First-principles data

TaPbO4 (#15) was studied in r2SCAN+rVV10, where its formation energy equals -2.3 eV per atom. Within r2SCAN+rVV10, TlKBr2 (#38) is found to have a formation energy of -1.4 eV per atom. Within r²SCAN, BaRhSbF (P4/nmm) is found to have a formation energy of -2.1 eV per atom. Within r²SCAN, Rb2VO2(AsO4) (P21) is found to have a formation energy of -2.1 eV per atom. calcium orthoplumbate (#55) was studied in r2SCAN+rVV10, where its formation energy equals -2.4 eV per atom. Within r2SCAN+rVV10, CoSiO6H6 (#1) is found to have a formation energy of -1.5 eV per atom. Mn2Mg2AsBr5 (#164) was studied in r2SCAN+U+rVV10, where its formation energy equals -1.2 eV per atom. Within r2SCAN+U, Nb3Fe4RbO12 (#1) is found to have a formation energy of -2.3 eV per atom. Cu2Pt9Ca2B4 (#191) was studied in GGA-PBE, where its formation energy equals -0.5 eV per atom. MoRbF4 (#127) was studied in r²SCAN, where its formation energy equals -2.8 eV per atom. Within GGA-PBE, Hf2GeO6 (P-1) is found to have a formation energy of -2.8 eV per atom. Within HSE, Li3H5N2 (#5) is found to have a formation energy of -0.5 eV per atom.